Simulation summary

Q: What does DD-r²SCAN give for the point defect Y_Al in corundum (aluminium oxide) (in its lowest form at each charge) (remark: not checked against measurements)?
A: The P_min (q = 0), lowest principal value of the elastic dipole tensor Pij (P > 0 for expansion) is 14.6 eV, the P2 (q = 0), elastic dipole tensor eigenvalue with P1 ≤ P2 ≤ P3 (positive for expansion) is 26.7 eV and the highest principal component of the elastic dipole tensor, P_max (charge state 0, positive for expansion of the host) is 26.7 eV.

Q: What does r2SCAN meta-GGA give for the point defect Pt_i in α-quartz silicon dioxide in P3221 (in its lowest form at each charge) (remark: the supercell may bias an open shell's anisotropy; not checked against measurements)?
A: The minimum principal component of the elastic dipole tensor, charge state +1, Fermi level at the valence band maximum (positive for expansion) is 2.0 eV, the second-largest principal value of the elastic dipole tensor Pij at q = +1 with the Fermi level at the valence band edge (positive sign for expansion) is 3.3 eV and the maximum eigenvalue of the elastic dipole tensor Pij for q = +1 and EF = E_VBM (positive = expansive) is 6.3 eV.

Task: estimate the HSE06 hybrid DFT result for the point defect Mn_Si in 4H-silicon carbide in P63mc (in its lowest form at each charge) (remark: not checked against measurements).
Answer: minimum principal component of the elastic dipole tensor, charge state +1, Fermi level at the valence band maximum (positive for expansion) -1.0 eV, second-largest principal value of the elastic dipole tensor Pij at q = +1 with the Fermi level at the valence band edge (positive sign for expansion) 3.4 eV and maximum eigenvalue of the elastic dipole tensor Pij for q = +1 and EF = E_VBM (positive = expansive) 3.4 eV

Task: estimate the HSE06 hybrid DFT result for the point defect O_i in monoclinic IGZO in P2/m (with its cations ordered, in its lowest form at each charge) (remark: the supercell may bias an open shell's anisotropy; not checked against measurements).
Answer: minimum principal component of the elastic dipole tensor, charge state +1, Fermi level at the valence band maximum (positive for expansion) 6.4 eV, second-largest principal value of the elastic dipole tensor Pij at q = +1 with the Fermi level at the valence band edge (positive sign for expansion) 9.7 eV and maximum eigenvalue of the elastic dipole tensor Pij for q = +1 and EF = E_VBM (positive = expansive) 23.6 eV

Q: What does r2SCAN meta-GGA give for the point defect W_Hf in polar orthorhombic hafnium dioxide in Pca21 (in its lowest form at each charge) (remark: not checked against measurements)?
A: The minimum principal component of the elastic dipole tensor, charge state +2, Fermi level at the valence band maximum (positive for expansion) is -10.3 eV, the second-largest principal value of the elastic dipole tensor Pij at q = +2 with the Fermi level at the valence band edge (positive sign for expansion) is -7.2 eV and the maximum eigenvalue of the elastic dipole tensor Pij for q = +2 and EF = E_VBM (positive = expansive) is 0.4 eV.

Task: estimate the r2SCAN meta-GGA result for the point defect Au_Sc in L12 scandium trialuminide (remark: not checked against measurements).
Answer: lowest principal elastic dipole moment (positive sign: defect expands the lattice) 1.2 eV, second-largest principal component of the elastic dipole tensor (positive if the defect expands the lattice) 1.2 eV and largest principal value of the elastic dipole tensor (positive for lattice expansion) 3.0 eV

Q: What does DD-r²SCAN give for the O_i–N_Si pair in diamond cubic silicon in Fd-3m (in its lowest form at each charge)?
A: The P_min (q = 0), lowest principal value of the elastic dipole tensor Pij (P > 0 for expansion) is -15.0 eV, the P2 (q = 0), elastic dipole tensor eigenvalue with P1 ≤ P2 ≤ P3 (positive for expansion) is -5.2 eV and the highest principal component of the elastic dipole tensor, P_max (charge state 0, positive for expansion of the host) is 7.1 eV.

Task: estimate the DD-r²SCAN result for the O_i–H_i pair in beta-silicon nitride (in its lowest form at each charge) (remark: not checked against measurements).
Answer: minimum principal component of the elastic dipole tensor, charge state +1, Fermi level at the valence band maximum (positive for expansion) 3.3 eV, second-largest principal value of the elastic dipole tensor Pij at q = +1 with the Fermi level at the valence band edge (positive sign for expansion) 3.4 eV and maximum eigenvalue of the elastic dipole tensor Pij for q = +1 and EF = E_VBM (positive = expansive) 9.4 eV

Q: What does DFT (PBEsol) give for the point defect Ag_i in diamond (carbon) (in the lowest form on its migration path) (remark: a rival form or path lies close; the same calculation in r2SCAN missed its lab check)?
A: The P_min (q = 0), lowest principal value of the elastic dipole tensor Pij (P > 0 for expansion) is 45.9 eV, the P2 (q = 0), elastic dipole tensor eigenvalue with P1 ≤ P2 ≤ P3 (positive for expansion) is 51.0 eV and the highest principal component of the elastic dipole tensor, P_max (charge state 0, positive for expansion of the host) is 97.2 eV.

Task: estimate the DD-r²SCAN result for the H_i–H_i pair in zinc blende gallium(III) arsenide (in its lowest form at each charge).
Answer: P_min (q = 0), lowest principal value of the elastic dipole tensor Pij (P > 0 for expansion) 2.5 eV, P2 (q = 0), elastic dipole tensor eigenvalue with P1 ≤ P2 ≤ P3 (positive for expansion) 3.0 eV and highest principal component of the elastic dipole tensor, P_max (charge state 0, positive for expansion of the host) 3.0 eV

Task: estimate the r2SCAN meta-GGA result for the point defect Tc_Al in wurtzite aluminum nitride (in its lowest form at each charge) (remark: not checked against measurements).
Answer: minimum principal component of the elastic dipole tensor, charge state +1, Fermi level at the valence band maximum (positive for expansion) 3.7 eV, second-largest principal value of the elastic dipole tensor Pij at q = +1 with the Fermi level at the valence band edge (positive sign for expansion) 5.3 eV and maximum eigenvalue of the elastic dipole tensor Pij for q = +1 and EF = E_VBM (positive = expansive) 7.1 eV

Q: What does DD-r²SCAN give for the V_Zn–Li_Zn pair in wurtzite zinc(II) oxide (in its lowest form at each charge) (remark: not checked against measurements)?
A: The minimum principal component of the elastic dipole tensor, charge state -2, Fermi level at the valence band maximum (positive for expansion) is -0.9 eV, the second-largest principal value of the elastic dipole tensor Pij at q = -2 with the Fermi level at the valence band edge (positive sign for expansion) is -0.6 eV and the maximum eigenvalue of the elastic dipole tensor Pij for q = -2 and EF = E_VBM (positive = expansive) is 0.0 eV.